Computed values

PdBi (P63/mmc, #194)
functional: RPBE
remark: not checked against measurements
aa component of the squared intraband plasma frequency, (ħω_p,aa)²: 47.2 eV²
c-axis Drude plasma energy squared: 38.2 eV²

fluorosilicate glass (SiOF) with 7 atomic percent fluorine (model composition Si36F8O68), one NH3 molecule
functional: rev-vdW-DF2 on r²SCAN+rVV10 geometries
remark: not checked against measurements; the glass is a bond-switching model; in some cells a lower path may be missing
gas permeation barrier, taken as the maximum insertion energy along the easiest path through the glass with respect to the free gas (median of 5 supercells): 0.21 eV
5-cell median of the bottleneck energy on the easiest diffusion path through the glass, relative to the most stable site: 0.77 eV

amorphous SiO2 with 4.1 OH per nm², F atom (bonded to Si of the surface; accepting an H bond from O) of reacted XeF2 (split into FXe (on O) and F (on Si)), coverage 0.69 per nm²
functional: PBEsol ΔSCF on r²SCAN+rVV10 geometries
remark: its lab check passed, but had no case like this; one small patch, and a learned potential made the glass; the surface is metastable, as it has a lower form; other products may be lower
fluorine 1s ionisation energy referred to the adsorbate-free surface's vacuum level after calibration against a single measured line: 692.98 eV

(2×2)-O_fcc/Ir(111) at θ_O = 0.25, intact adsorbed NH3, surface coverage 0.98 nm⁻²
functional: r²SCAN on r²SCAN+rVV10 geometries
work function (WF) of the surface with the adsorbed species: 4.78 eV

SiH3CH3 adsorbed on Si-terminated tetragonal MoSi2(112)
functional: detailed balance with unit sticking on r²SCAN+rVV10//rev-vdW-DF2
remark: the same calculation in rev-vdW-DF2 missed its lab check on binding energies
log10 k_des (s⁻¹) at 200 °C: 11.8
log10 k_des (s⁻¹) at 300 °C: 12.2
log10 k_des (s⁻¹) at 400 °C: 12.4

TiO2 (anatase, 8 f.u.) with Ti partially replaced by 1 Ga and 1 V, lowest-energy configuration in the search, zero-stress geometry, symmetry P-42m
functional: r²SCAN+rVV10
remark: not checked against measurements
O weight at the valence band maximum (VBM): 0.97
proportion of the conduction band edge derived from vanadium states: 0.77
proportion of the conduction band edge derived from oxygen states: 0.13
proportion of the conduction band edge derived from titanium states: 0.08

PO* → O* + P* on the Si-terminated IrSi(011) surface (b < a < c setting)
functional: RPBE//rev-vdW-DF2
remark: not checked against measurements
reaction energy with each species adsorbed separately: 1.22 eV

bare monoclinic HfO2(-111), C atom (bonded to H, 2 C and Ru, and to Hf of the surface) of intact adsorbed Ru(EtCp)2, coverage 0.76 per nm²
functional: PBEsol ΔSCF on r²SCAN+rVV10 geometries
remark: not checked against measurements
core-level C 1s binding-energy shift (relative to C bonded to H, 2 C and Ru in gaseous Ru(EtCp)2, 1.43, 1.43 and 2.18 Å from its heavy neighbours): -0.08 eV

substrate-free ZrO2 film with a thickness of 6 cation layers, cut parallel to the (001) plane of the polar Pca21 crystal, polar axis [001], substitutions of 2 F for one O, 1 per side per 27 Å², surfaces named by the polarization before relaxation
functional: PBEsol on r²SCAN+rVV10 geometries
remark: not checked against measurements
ΔE_bulk of the parent phase relative to the m-phase (P21/c): 52.3 meV per cation

H–Si(100)(2×1) with one Si–H bond per dimer atom, surface Si atom (bonded to 3 Si, and to O of the adsorbate; level with the adsorbate-free surface's top heavy atom) beside reacted butanal (turned into C4H9O (with H from the slab, on Si)), surface coverage 0.85 nm⁻²
functional: PBEsol ΔSCF on r²SCAN+rVV10 geometries
remark: other products may be lower
silicon 2p3/2 ionisation energy referred to the adsorbate-free surface's vacuum level after calibration against a single measured line: 104.73 eV
E_B(Si 2p3/2) − E_B(substrate Si 2p3/2): 0.74 eV

hafnium orthosilicate (I41/amd, #141), boron substituting for oxygen (B_O)
functional: r²SCAN with HSE06 band edges
remark: the host's gap may be too narrow
triple acceptor level (-2/-3) above E_v: 5.70 eV
triple acceptor level (-2/-3) below E_c: 1.54 eV

clean (0001) surface of cobalt, intact adsorbed hexafluorobutadiene, surface coverage 1.19 nm⁻²
functional: r²SCAN on r²SCAN+rVV10 geometries
work function (WF) of the surface with the adsorbed species: 5.24 eV

4H-carborundum, phosphorus substituting for carbon neighboring the carbon vacancy (P_C–V_C), 4H polytype, charge 0, spin 1/2, on the hexagonal site of C and the quasi-cubic site of C, about Cs symmetry, nucleus: P with 4 Si at 2.14 to 2.26 Å, part of the defect, 3.4 Å from the atom with the most spin
functional: HSE06
remark: this charge is never the stable one; the isotropic part lacks core polarization
³¹P A-tensor principal component of least magnitude: -25.5 MHz
median-magnitude eigenvalue of A(³¹P): -25.7 MHz
³¹P A-tensor principal component of greatest magnitude: -29.6 MHz

non-crystalline In–Ga–Zn oxide with [In]:[Ga]:[Zn] = 1:3:6, Zn atom (bonded to 5 O; 2.66 Å from the defect) at interstitial H (charge +1; as a hydroxyl; nearest metals Zn at 2.5 Å, Zn at 2.7 Å, In at 2.7 Å, Zn at 2.7 Å and Ga at 2.8 Å)
functional: r2SCAN
remark: not checked against measurements; a learned potential made the glass; includes a lasting rearrangement of the glass; without the cell's charged background, about 0.2 eV higher per unit of positive charge; with the core hole its sign may differ
ΔE_B(Zn 1s, initial state) with respect to the pristine-film Zn average: -0.35 eV
change in the atom's initial-state Zn 1s binding energy on introducing the defect: 0.24 eV

Pd2Be (I4/mmm, #139), at the r2SCAN equilibrium geometry
functional: PBEsol
areal ballistic conductance for transport normal to the (001) plane: 0.754 ×10¹⁵ S/m²
areal ballistic conductance for transport normal to the (100) plane: 0.890 ×10¹⁵ S/m²
areal ballistic conductance for transport normal to the (110) plane: 0.892 ×10¹⁵ S/m²
areal ballistic conductance for transport normal to the (101) plane: 0.864 ×10¹⁵ S/m²
areal ballistic conductance for transport normal to the (111) plane: 0.893 ×10¹⁵ S/m²

single potassium adatom on suspended monolayer InSe without defects, TS for passing through the sheet
functional: r²SCAN+rVV10
perpendicular distance from the mid-plane of the sheet: 0.69 Å
Bader charge of K: 0.72 e
atomic moment of potassium by Hirshfeld analysis: 0.03 μ_B
N↑ − N↓: 1 μ_B
nearest-neighbour K–Se distance: 3.00 Å
nearest-neighbour K–In distance: 3.01 Å

bare W(110), C atom (bonded to H and 2 C, and to W of the surface; C-C 1.44 to 1.46 Å, C-surface W 2.51 Å) of intact adsorbed pyridine, coverage 0.88 per nm²
functional: RPBE ΔSCF on r²SCAN+rVV10 geometries
remark: not checked against measurements
core-level C 1s binding-energy shift (relative to C bonded to H and 2 C in gaseous pyridine, 1.39 and 1.39 Å from its heavy neighbours, after adding the adsorbate-free surface's work function): -1.66 eV

β-Si3N4(0001) with 6.0 NH2 and 6.0 NH per nm², gain peak (mostly the symmetric N-H stretch of hydrogen-bonded NH2 bonded to Si) in the infrared difference spectrum (after less before, reacting groups only, field normal to the surface, 20 cm-1 line width) of the step N-MoF5* + N2H4 → N-MoF4(NHNH2)* + HF (earlier: MoF6 binds at N-H and loses F as HF; one surface proton had also moved), 1.5 nm² cell
functional: r²SCAN+rVV10
remark: such values missed their lab check in r2SCAN+rVV10; the product may have lower forms
ν̃_harm: 3456 cm-1

hydrogen interstitial near the heterointerface of an amorphous HfO2 film on amorphous InGaZn4O7, depth 0.7 Å in a-HfO2 from interface 2, 1 O bonds at charge +1, 1 In + 1 Zn bonds at charge -1, Fermi level at the a-InGaZn4O7 valence-band maximum, referenced to H2 molecules
functional: r2SCAN
remark: one site in one model; not checked against measurements
formation energy of the defect with charge q = +1: -2.69 eV

gas-phase reaction MoH2Cp2 → MoHCp2 + H
functional: CCSD(T)//PBE0-D3(BJ)
remark: not checked against measurements
ΔH_r(T = 298 K): 288.8 kJ/mol

gaseous VO(OiPr)3⁻, doublet, anion of: triisopropoxooxovanadium
functional: ωB97X-D3(BJ)
net atomic charge of vanadium in the Hirshfeld scheme: 0.48 e
Hirshfeld charge on the terminal O atom bonded to the central V: -0.45 e
least positive Hirshfeld charge on one isopropoxo ligand: -0.36 e
most positive Hirshfeld charge on one isopropoxo ligand: -0.33 e
Hirshfeld spin population on the V atom: 0.95
unpaired spin population on the terminal O of the central V from Hirshfeld analysis: -0.05

hydroxylated (111) surface of bixbyite-type In2O3, bearing 3.4 bridging OH groups per square nanometre, reaction O-InMe2* + O → O-InMe(CH2)* + OH (hydrogen abstraction by a radical; following O-H* + InMe3 → O-InMe2* + CH4; the grafted In is bonded to one O and one OH of the surface), A = 1.78 nm² per surface cell
functional: rev-vdW-DF2//r²SCAN+rVV10
remark: not checked against measurements
energy of the separated products relative to the separated reactants: -0.19 eV

the reaction CH3CH(CH2)OH* → CH3C(CH2)OH* + H* on Cu(111)
functional: rev-vdW-DF2
remark: not checked against measurements
reaction energy with each species adsorbed separately: -0.09 eV

wz-ZnO with Ge and compensating vacancies on 4.17% and 4.17% of the cation lattice sites, respectively, fully relaxed, single Zn44Ge2O48 SQS
functional: r²SCAN+rVV10
remark: this method missed its lab check
ε_xx^∞ (x ⊥ c): 4.26
ε_∞,∥: 4.32

amorphous In-Ga-Zn oxide (In:Ga:Zn = 3:1:1), O atom (bonded to 3 In and 1 Ga at 1.98 to 2.18 Å), defect-free, quenched sample 4
functional: r2SCAN
remark: such values missed their lab check; a learned potential made the glass
¹⁷O quadrupole coupling C_Q (eQV_zz/h): 1.74 MHz
electric-field-gradient (EFG) asymmetry η: 0.50

dissociative electron capture by gaseous Ir(C2H4)2 to form the Ir(C2H4)⁻ anion and neutral C2H4
functional: B2GP-PLYP-D3(BJ)//ωB97X-D3(BJ)
remark: not checked against measurements; a ground state's spin is unsure
thermodynamic energy threshold E_thr at 0 K: 1.85 eV

gaseous CF2, name: difluorocarbene
functional: r²SCAN-D4//ωB97X-D3(BJ)
adiabatic ionization energy (AIE): 11.02 eV

wurtzite zinc(II) oxide (P63mc, #186), lithium substituting for zinc neighboring nitrogen substituting for oxygen (Li_Zn–N_O), charge -1, C3v symmetry, local vibrational mode: the 3rd highest of 4, degenerate, in a phonon gap
functional: HSE06 at r²SCAN's lattice
remark: its lab check passed, but had no case like this
ν_harm: 342 cm-1

gaseous Sn(CF3), name: (trifluoromethyl)tin
functional: ωB97X-D3(BJ)
net atomic charge of tin in the Hirshfeld scheme: 0.28 e
net charge on the trifluoromethyl ligand from Hirshfeld population analysis: -0.28 e
Hirshfeld spin population on the Sn atom: 0.94
trifluoromethyl ligand spin population (Hirshfeld analysis): 0.06

2H-molybdenum(IV) selenide (P63/mmc, #194), nitrogen substituting for selenium (N_Se)
functional: DD-RSH-CAM
shortest N–Mo bond length, q = -1: 1.99 Å
N off-site displacement, q = -1: 0.69 Å

S_Sn in free-standing monolayer 1T-SnS2
functional: rev-vdW-DF2
remark: such values missed their lab check
transition level (+2/0) above E_v: -0.11 eV
transition level (+2/0) below E_c: 1.59 eV
(+2/0) transition level referenced to vacuum: -7.05 eV

(010)-oriented monoclinic HfO2 between two (001)-oriented TiN electrodes with O added at an areal density of 3.7 nm⁻², O vacancy (2.0 Å into the monoclinic HfO2(010) from the electrode's outer plane; nearest its centre are Hf at 2.3 Å, Ti at 2.3 Å and Hf at 2.4 Å) in a stack
functional: PBEsol on r²SCAN geometries
remark: atoms' shifts narrowly missed their lab check; one small model of the interface; a lower structure may be missing
initial-state Hf 4f XPS shift produced by the defect at a single atomic site 2.3 Å from its center: 0.27 eV
initial-state Ti 2p XPS shift produced by the defect at a single atomic site 2.3 Å from its center: -0.63 eV
initial-state Hf 4f XPS shift produced by the defect at a single atomic site 2.4 Å from its center: 0.00 eV
initial-state O 1s XPS shift produced by the defect at a single atomic site 2.4 Å from its center: 0.10 eV
initial-state O 1s XPS shift produced by the defect at a single atomic site 2.5 Å from its center: 0.39 eV
mean defect-induced chemical shift of the oxygen 1s binding energy (initial state, 2 atoms at 2.7 Å from the defect centre): 0.17 eV